At the DFT (r2SCAN) level, an arsenic-on-selenium substitution (As<sub>Se</sub>) (site 1 of 4) in Pb<sub>7</sub>S<sub>3</sub>Se<sub>4</sub> (space group #8) (1 out of 12) (remark: doubtful) shows a substitution energy of 1.84 eV.
According to PET-OMat-S (machine-learned potential), RuCo<sub>2</sub>NiPtAl<sub>5</sub> (space group #38) has a shear modulus (Hill average) of 77.29 GPa, a Young's modulus (Hill average) of 202.1 GPa, a highest zone-centre vibration of the computed cell of 376.3 cm⁻¹, an energy of mixing from RuCo2Ni2Al5 and RuCo2Pt2Al5 in the Amm2 structure of 7.182 meV/atom, a Poisson's ratio (Hill average) of 0.308 and a longitudinal speed of sound in a polycrystal of 5.936 km/s.